Simulation summary

GGA-PBE predicts that GaAlP2 [R3m] (on the lattice of GaAlAs2) has an isotropic shear modulus μ (Hill approximation) of 43.00 GPa, a Hill-averaged Young's modulus of 97.29 GPa, a single-crystal elastic constant C11 of 106.2 GPa, a single-crystal elastic constant C12 of 15.85 GPa and a single-crystal elastic constant C13 of 9.95 GPa.